V3PtB4 (Pmmm) by PET-OMat-S (machine-learned potential) → volume 9.5 Å³ per atom
In3 O7 V1 (R3m, No. 160) by DD-PBE0 → theoretical smallest direct gap 5.019 eV
Ge1 Mn4 Si1 V2 (P4/mmm, No. 123), P4/mmm atomic arrangement with 67% mixed pairs by MACE-MPA-0 (machine-learned potential) → energy relative to the P4/mmm order with 100% unlike pairs 76.25 meV/atom
Nb1 S4 Se4 W3 (P-6m2, No. 187), under biaxial strain of -3% in the (0001) plane by DFT-LDA → density of states within about 0.4 eV of the Fermi level 0.265 states/eV per atom
Co2 Ni1 Zr2 (Immm, No. 71), under biaxial strain of -1.6% in the (001) plane by r2SCAN meta-GGA → lattice constant a 3.891 Å, lattice constant b 4.952 Å, lattice constant c 7.630 Å, density 8.109 g/cm³, mean distance to the nearest neighbour 2.426 Å, shortest distance from Co to its first shell of neighbours 2.269 Å
copper metavanadate (P-1, No. 2), under biaxial strain of -2.4% in the (001) plane by rMS-RPBEl → magnetic moment 0.11 μB per atom
Cs2 Na2 Se4 Zr1 (C222, No. 21) by DFT (PBEsol) → volume 36.4 Å³ per atom
AgCuZnGeTe4 (I-4) by SOGGA → formation energy -0.08 eV per atom
Hg3 Se3 Te4 Zn4 (R3m, No. 160) by vdW-DF2 (remark: doubtful: it includes the strain energy of another functional's geometry) → formation energy -0.22 eV per atom
Au8 Mo1 (I4/mmm, No. 139) by DFT (PBEsol) → transverse speed of sound in a polycrystal 1.072 km/s, elastic Debye temperature 141.5 K
Ti3Ru2Cu (I4/mmm), I4/mmm order with 67% unlike pairs by WC (remark: doubtful: it includes the strain energy of another functional's geometry) → energy relative to the P4/mmm order 19.47 meV/atom
C8H6N2O2Se4 (P-1, No. 2) by revPBE0 → theoretical smallest direct gap 2.011 eV
Li2CaAg2P2 (R-3m), -1.6% biaxial strain in the (10-10) plane by HSE06 hybrid DFT → theoretical band gap 0.00 eV
YHfPt6 (Amm2) by MACE-MPA-0 (machine-learned potential) → volume 17.0 Å³ per atom
Cs2AgCl (Cmcm) by DFT-LDA → volume 38.6 Å³ per atom
Ga1 Pd1 Sc1 (Pnma, No. 62) by DFT (PBEsol) → formation energy -0.88 eV per atom
B2 Cr3 (P4/mbm, No. 127) by TM (remark: doubtful: it includes the strain energy of another functional's geometry) → formation energy -0.46 eV per atom
Ag4Cl2IBr (Ama2) by GFN1-xTB (tight binding) → bulk modulus 38 GPa
At2 Cl1 Y1 (R3m, No. 160) by PET-MAD-S 1.6+D3(BJ) (machine-learned potential) (remark: without LO-TO splitting) → highest zone-center phonon 266 cm⁻¹
HfPd8 (I4/mmm) by HSE06 hybrid DFT → volume 15.4 Å³ per atom
Hg1 S1 Sn1 Te1 (I-4m2, No. 119) by r²SCAN+rVV10 → formation energy -0.22 eV per atom
krypton (Im-3m, No. 229) by SevenNet-0+D3(BJ) (machine-learned potential) → volume 50.6 Å³ per atom
PbMn2Cl6 (P-31m), +2% uniaxial strain along [0001] by DFT (PBEsol) → volume 24.9 Å³ per atom
Au2 In3 Sb2 (Fmm2, No. 42), pressurized to 2 GPa by PET-OMat-S (machine-learned potential) → volume 23.4 Å³ per atom